First-principles data

When a (110) slab of Ti₄AlSb (~10 Å thick, indexed on the ordered crystal's axes) is calculated with HISS, the density of states within about 0.2 eV of the Fermi level is 0.608 states/eV per atom. When BaAgAsTe₃ in No. 11 is calculated with PBEsol, the formation energy is -0.59 eV/atom. When the Cd_Mn defect (next to 4 Br and 2 S) in MnBiS₂Br in No. 12 (1 out of 6) is calculated with HSE06 (remark: not the ground state), the calculated widest gap near the Fermi level is 2.174 eV, the calculated gap between filled and empty levels is 2.174 eV, the net spin moment of the cell is 25 μB and the largest spin moment on one atom is 4.632 μB. When Li₂CdGeO₄ in No. 31 is calculated with PBEsol, the onset of strong absorption (10 per μm) is 3.640 eV, the reflectance at 589 nm is 11.51 %, the refractive index at 589 nm is 2.027, the extinction coefficient at 589 nm is 0.000, the refractive index at 193 nm is 1.938 and the extinction coefficient at 193 nm is 0.491. We ran LDA on the Ba_Cs defect in ordered Cs₀.₅Rb₀.₅ZnP in No. 164 (1 out of 4) and found that its substitution energy is -0.38 eV. When the CaRhZn(010) surface in No. 62 (thickness t = 6.6 Å) is calculated with PBEsol, the calculated band gap is 0.00 eV. When the Nb_Bi (q = 0) defect in Ba₂BiNbO₆ in No. 87 (supercell size: 40 atoms, reference: pure elements) is calculated with r2SCAN+D3(BJ), the formation energy is -2.78 eV. When Ca₄MgAg in No. 123 is calculated with PET-OMAD-S (machine-learned potential), the formation energy is -0.12 eV/atom. When ordered ScZrFeSi₁.₅Ge₀.₅ in No. 8 is calculated with PBEsol, the volume is 15.9 Å³/atom. When the (110) surface of Hf2Au3Cu in P4mm (4.9 Å film) is calculated with r2SCAN, the surface energy is 1.24 J/m2. We ran HSE06 on ordered Sn₀.₅Ge₀.₂₅Si₀.₂₅ in No. 164 (remark: doubtful: it includes the strain energy of another functional's geometry) and found that its formation energy is 0.21 eV/atom. We ran r2SCAN on the Fe₄Co(0001) surface in No. 164 (thickness t = 19.2 Å) and found that its surface energy is 3.18 J/m2.